DFT-r2SCAN gives PbZrSi2O7 (C2) a computed lowest direct bandgap of 4.176 eV.
SOGGA predicts that Ni8PdAuSn2 (No. 2) (P = 5 GPa) has an average volume per atom of 12 Å³/atom.
HSE06+D3 gives CH7P7O4 (Pc) (+2% biaxial strain in the (100) plane) an average volume per atom of 15 Å³/atom.
DFT-r2SCAN gives Cu2CdSiS2Se2 (No. 5) (shear strain of +1.5% between the [100] and [010] directions) a hole eff. mass (directional harmonic avg.) of 0.457 m0, a strain-induced change in total energy of 0.581 meV per atom and a shearing stress (τ) of 0.600 GPa.
HSE12 gives MgLiP (P4/nmm) an elastic stiffness c33 of 122.0 GPa, an elastic stiffness c44 of 62.16 GPa, a VRH Poisson's ratio of 0.184, a longitudinal sound velocity v_l (polycrystalline) of 7.713 km/s, a transverse acoustic velocity v_T in polycrystalline form of 4.798 km/s and a Debye characteristic temperature from elastic data of 628.3 K.
DFT-HSE06 predicts that MnCd2Bi3S6 (No. 12) (remark: not the ground state) has a heat of formation of -0.3 eV per atom.
rSCAN predicts that CuZnHgBSe4 (No. 82) has a hole eff. mass (directional harmonic avg.) of 0.242 m0.
DFT-HSE06 gives GaAlAs2 (P3m1) a computed lowest direct bandgap of 1.622 eV and a hole eff. mass (directional harmonic avg.) of 0.224 m0.
rVV10 gives Sn2GeSSe5 (No. 156) a heat of formation of -0.2 eV per atom.
DFT-PBEsol gives NiAgCu2Al6 (No. 156) a density of states within about 0.2 eV of the Fermi energy of 0.288 states/eV per atom, a shear modulus (VRH average) of 58.83 GPa, an E_VRH of 151.2 GPa, an elastic stiffness c11 of 196.5 GPa, an elastic stiffness c12 of 88.46 GPa and an elastic stiffness c13 of 59.03 GPa.
r2SCAN+D3(BJ) gives Hf3Br2Cl4 (P3m1) an average volume per atom of 22 Å³/atom.
SCAN0 predicts that Hf2TiSiO8 (No. 10) (P = 3 GPa) has a computed energy gap of 4.9 eV.